Simulation summary

[PBEsol] ZrHfSi₂ in P2₁/m: D_calc = 7.968 g cm⁻³, average nearest-neighbour interatomic distance = 2.578 Å, a = 5.239 Å, lattice parameter b = 3.766 Å, c-axis length = 6.883 Å, β (conventional cell) = 90.20 degrees
[PBE] PbSi₃Ge₄ in Amm2: D_calc = 4.933 g cm⁻³, average nearest-neighbour interatomic distance = 2.468 Å, a = 4.082 Å, lattice parameter b = 8.227 Å, c-axis length = 11.67 Å, mean distance d_avg of the 4 nearest atoms from the Pb site = 2.656 Å
[PBEsol] BaAl2ZrO6 in R32: D_calc = 5.805 g cm⁻³, average nearest-neighbour interatomic distance = 1.996 Å, a = 5.346 Å, c-axis length = 13.12 Å, mean distance d_avg of the 3 nearest atoms from the Ba site = 2.495 Å
[PBEsol] TiVMnCo in P4mm: D_calc = 7.349 g cm⁻³, average nearest-neighbour interatomic distance = 2.477 Å, a = 2.891 Å, c-axis length = 5.751 Å, mean distance d_avg of the 14 nearest atoms from the Co site = 2.673 Å
[PBEsol] NaO in P4₂/mmc: D_calc = 1.987 g cm⁻³, average nearest-neighbour interatomic distance = 2.128 Å, a = 4.031 Å, c-axis length = 4.011 Å, mean distance d_avg of the 4 nearest atoms from the Na site = 2.251 Å [expt.: NaO (hexagonal, P-62m): density 2.6 g/cm³]
[PBEsol] Nb₂Ti₃N₅ in Immm: D_calc = 6.768 g cm⁻³, average nearest-neighbour interatomic distance = 2.110 Å, a = 2.998 Å, lattice parameter b = 4.273 Å, c-axis length = 15.30 Å, mean distance d_avg of the 6 nearest atoms from the Nb site = 2.178 Å
[r2SCAN] SrCaSnZrO₆ in F4̄3m: D_calc = 5.272 g cm⁻³
[PBEsol] ZrLiSiAs in P4/nmm: D_calc = 5.113 g cm⁻³, average nearest-neighbour interatomic distance = 2.609 Å, a = 3.627 Å, c-axis length = 9.930 Å, mean distance d_avg of the 8 nearest atoms from the Li site = 2.559 Å